Calculations on the (110) surface of Cs2ScAgF6 (space group Fm-3m) (9.5 Å film) with DFT (r2SCAN) yield a surface energy per unit area of 0.38 J m⁻².
Calculations on monoclinic MoSc$_5$N$_6$(0 1 0) (space group C2/m) (14.0 Å film) with DFT (PBEsol) yield a surface energy per unit area of 2.64 J m⁻².
With MACE-MPA-0 (machine-learned potential), we obtain for monoclinic HgAg$_2$GeSe$_3$Te(0 1 0) (space group Cm) (8.4 Å film) a surface energy per unit area of 0.22 J m⁻².
Calculations on B2 TlLi(1 1 0) (16.9 Å film) with DFT (PBEsol) (remark: doubtful) yield a surface energy per unit area of 0.53 J m⁻².
Calculations on rhombohedral AlAuSr$_2$(11$\bar{2}$0) (space group R3m) (9.0 Å film) with r²SCAN+SOC (remark: doubtful: it includes the strain energy of another functional's geometry) yield a surface energy per unit area of 0.68 J m⁻².
Calculations on the (110) surface of Sr2PtH6 (space group Cmce) (5.1 Å film) with DFT (PBEsol) yield a surface energy per unit area of 0.68 J m⁻².
With r²SCAN+rVV10, we obtain for hexagonal Pd$_2$YSi(10$\bar{1}$0) (space group P6$_3$/mmc) (7.3 Å film) a surface energy per unit area of 1.99 J m⁻².
Calculations on the (11-20) surface of Ni2AuSn4 (space group R-3m) (10.5 Å film) with DFT (r2SCAN) yield a surface energy per unit area of 0.89 J m⁻².
With DFT (PBEsol), we obtain for the (100) surface of Ti5Pd (space group Cmmm) (8.7 Å film) a surface energy per unit area of 1.96 J m⁻².
With DFT (LDA), we obtain for monoclinic Sc$_4$GeTe$_4$(1 1 0) (space group C2/m) (3.8 Å film) (remark: doubtful: it includes the strain energy of another functional's geometry) a surface energy per unit area of 0.85 J m⁻².
With DFT (r2SCAN), we obtain for the (100) surface of InGaAl2P4 (space group I-42m) (13.9 Å film) a surface energy per unit area of 1.24 J m⁻².
Calculations on monoclinic PbHfCa$_2$O$_6$(0 1 0) (space group P2$_1$/c) (8.7 Å film) with HISS (remark: doubtful: it includes the strain energy of another functional's geometry) yield a surface energy per unit area of 1.33 J m⁻².
With DFT (r2SCAN), we obtain for orthorhombic Hf$_2$N$_2$Se(1 0 0) (space group Immm) (5.3 Å film) a surface energy per unit area of 2.06 J m⁻².
With WC, we obtain for tetragonal SnScSr(1 0 0) (space group P4/nmm) (4.8 Å film) (remark: doubtful: it includes the strain energy of another functional's geometry) a surface energy per unit area of 0.84 J m⁻².
Calculations on rock-salt plutonium arsenide(0 0 1) (11.5 Å film) with PET-OMat-S (machine-learned potential) yield a surface energy per unit area of 0.78 J m⁻².
With hybrid DFT (HSE06), we obtain for monoclinic AlZn$_2$Ba$_2$(0 1 0) (space group C2/m) (9.9 Å film) (remark: doubtful: it includes the strain energy of another functional's geometry) a surface energy per unit area of 0.51 J m⁻².
Calculations on tetragonal NiPt$_2$Fe$_3$(1 1 0) (space group P4/mmm) (3.7 Å film) with DFT (PBEsol) yield a surface energy per unit area of 2.48 J m⁻².
Calculations on delafossite AgScO$_2$(11$\bar{2}$0) (8.0 Å film) with r²SCAN+D3(BJ) yield a surface energy per unit area of 1.41 J m⁻².
With PET-OMat-S (machine-learned potential), we obtain for tetragonal Zn$_4$MgSe$_5$(1 0 0) (space group I$\bar{4}$) (4.5 Å film) a surface energy per unit area of 0.47 J m⁻².
Calculations on tetragonal SnCs$_2$Cl$_2$I$_2$(1 0 0) (space group I4/mmm) (5.5 Å film) with PBEsol+D3 (remark: doubtful: it includes the strain energy of another functional's geometry) yield a surface energy per unit area of 0.22 J m⁻².
Calculations on the (100) surface of ZrPS (space group P4/nmm) (3.6 Å film) with DFT (PBEsol) yield a surface energy per unit area of 0.91 J m⁻².
Calculations on rhombohedral GaCu$_2$PtSc$_4$(10$\bar{1}$0) (space group R$\bar{3}$m) (5.3 Å film) with DFT (r2SCAN) yield a surface energy per unit area of 1.55 J m⁻².
Calculations on orthorhombic Ni$_2$La$_3$Ge$_2$(1 0 0) (space group Immm) (8.5 Å film) with HISS (remark: doubtful: it includes the strain energy of another functional's geometry) yield a surface energy per unit area of 1.19 J m⁻².
Calculations on tetragonal ZrMn$_2$Ge$_2$(1 0 0) (space group I4/mmm) (3.8 Å film) with DFT (PBEsol) (remark: doubtful: this method may have relaxed the cell to another structure than the given one) yield a surface energy per unit area of 2.05 J m⁻².
Calculations on the (110) surface of Ti3Mo (space group Imma) (9.0 Å film) with EAM (force field) (remark: doubtful) yield a surface energy per unit area of 1.52 J m⁻².
Calculations on tetragonal Sc$_4$YMg(1 0 1) (space group P4/mmm) (9.6 Å film) with DFT (PBEsol) yield a surface energy per unit area of 1.23 J m⁻².
With DFT (LDA), we obtain for the (100) surface of YPt3As (space group I4mm) (10.0 Å film) (remark: doubtful: it includes the strain energy of another functional's geometry) a surface energy per unit area of 1.68 J m⁻².
Calculations on tetragonal Ni$_4$Co(0 0 1) (space group I4/m) (3.5 Å film) with BLYP (remark: doubtful: it includes the strain energy of another functional's geometry) yield a surface energy per unit area of 1.59 J m⁻².
Calculations on tetragonal Al$_4$RhY$_2$Ge$_2$(1 0 0) (space group I4/mmm) (8.3 Å film) with WC (remark: doubtful: it includes the strain energy of another functional's geometry) yield a surface energy per unit area of 1.49 J m⁻².
Calculations on monoclinic AuK$_5$Cl$_4$(0 1 0) (space group C2/m) (8.9 Å film) with hybrid DFT (HSE06) yield a surface energy per unit area of 0.23 J m⁻².
With PET-OMAD-S (machine-learned potential), we obtain for hexagonal GaMg(11$\bar{2}$0) (space group P$\bar{6}$m2) (7.9 Å film) a surface energy per unit area of 0.64 J m⁻².
Calculations on orthorhombic Al$_2$PdPtBa(1 1 0) (space group Cmme) (4.5 Å film) with HISS (remark: doubtful: it includes the strain energy of another functional's geometry) yield a surface energy per unit area of 0.75 J m⁻².